Task: estimate the r2SCAN+rVV10 result for a shorted SrRuO3(001)/BaTiO3(001)/SrRuO3(001) MFM stack (tetragonal P4mm ferroelectric, RuO2 electrode termination) (25 cation planes thick, ending in BaO, cubic perovskite SrRuO3 strained to fit the film, abrupt single-domain model, planes counted from the interface that the polarization points away from) (remark: not checked against measurements).
Answer: DOS(EF) of cation plane 1 0.025 per eV per cation, DOS(EF) of cation plane 2 0.023 per eV per cation, DOS(EF) of cation plane 3 0.00090 per eV per cation, DOS(EF) of cation plane 4 0.00083 per eV per cation, DOS(EF) of cation plane 5 1.7e-05 per eV per cation and DOS(EF) of cation plane 6 3.8e-05 per eV per cation

Task: estimate the r2SCAN+rVV10 result for a RhAl(001)/BaTiO3(001)/RhAl(001) capacitor (P4mm film, Rh-terminated electrodes) under short-circuit boundary conditions (ferroelectric thickness 17 cation layers, TiO2 terminal planes, CsCl-structure RhAl contacts strained to match the film, ideally abrupt interfaces, one domain, first layer next to the electrode that P points away from) (remark: not checked against measurements; the electrode is strained by up to 5.7%).
Answer: DOS(EF) of cation plane 1 0.14 per eV per cation, DOS(EF) of cation plane 2 0.0057 per eV per cation, DOS(EF) of cation plane 3 0.012 per eV per cation, DOS(EF) of cation plane 4 0.00018 per eV per cation, DOS(EF) of cation plane 5 0.0022 per eV per cation and DOS(EF) of cation plane 6 5.1e-05 per eV per cation

Q: What does r2SCAN+rVV10 give for t-BaTiO3(001) (space group P4mm) between TiC(001) electrodes in short circuit (16 cation planes thick, ending in TiO2 below and BaO above, rock-salt TiC strained to fit the film, abrupt single-domain model, polarized away from the top interface, planes counted from the interface that the polarization points away from) (remark: not checked against measurements; the electrode is strained by up to 8.2%)?
A: The DOS(EF) of cation plane 1 is 0.0043 per eV per cation, the DOS(EF) of cation plane 2 is 0.28 per eV per cation, the DOS(EF) of cation plane 3 is 0.0027 per eV per cation, the DOS(EF) of cation plane 4 is 0.16 per eV per cation, the DOS(EF) of cation plane 5 is 0.0017 per eV per cation and the DOS(EF) of cation plane 6 is 0.11 per eV per cation.

Task: estimate the r2SCAN+rVV10 result for a shorted capacitor of wurtzite AlN (0001) between NiO2-ended LaNiO3(001) electrodes (8 cation planes thick, cubic perovskite LaNiO3 strained to fit the film, single domain, planes counted from the interface that the polarization points away from) (remark: not checked against measurements; an electrode reconstructed; an interface reacted).
Answer: DOS(EF) of cation plane 1 0.0037 per eV per cation, DOS(EF) of cation plane 2 0.00061 per eV per cation, DOS(EF) of cation plane 3 5.9e-05 per eV per cation, DOS(EF) of cation plane 4 9.9e-06 per eV per cation, DOS(EF) of cation plane 5 1.5e-05 per eV per cation and DOS(EF) of cation plane 6 0.00016 per eV per cation